Calculated properties

formula & symmetry & case & theory & remark & result & observed \\
\hline
Sb2AsS2 & C2/m & Sn substituting for As, 1 in 6 & SOGGA & doubtful: it includes the strain energy of another functional's geometry & ΔE_sub 0.56 eV & - \\
KAuSe2 & P4/mbm & neutral K vacancy, 32-atom cell, from the pure elements & PBEsol & - & ΔE_f 3.03 eV & - \\
Ba2 Hf2 O7 Sr1 & I4/mmm, no. 139 & La incorporated on the Ba sublattice (LaBa), substituted fraction x = 1/4 & r2SCAN & - & lattice parameter a 4.131 angstrom; cell length c 21.48 angstrom; average distance from the dopant site to its 9 nearest neighbors 2.813 angstrom; atomic volume change ΔΩ/Ω_0 -1.640 % & - \\
beta-NaN₃ (11-20) surface & - & 10.9 Å thick layer & LDA & doubtful: it includes the strain energy of another functional's geometry & surface energy σ 0.26 J m-2 & - \\
Nb3S4 & P63/m & C substituting for S (6-fold site), 1 in 16 & GFN1-xTB (tight binding) & - & density of electronic states g(E) within roughly 0.4 eV on either side of the Fermi level 0.977 states/eV per atom & - \\
B2 O6 Ra1 Sn1 & R-3, no. 148 & - & r2SCAN & - & calculated maximum gap around the Fermi energy 4.360 eV; calculated energy gap between occupied and unoccupied states 4.360 eV & - \\
Se1 Zn1 & R-3m, no. 166 & - & rVV10 & - & harmonic average of the effective mass of holes over crystal directions 0.320 m_e & Se1 Zn1 (zincblende, F-43m): hole mass 0.6 m_e \\
Hf1 Nb1 Ni1 Si2 (010) surface & C2/m, no. 12 & 7.6 Å thick layer & r2SCAN & - & mean nearest-neighbor separation 2.406 angstrom; slab thickness d between the centres of the outermost atoms 6.080 angstrom; minimum interatomic distance 2.196 angstrom & - \\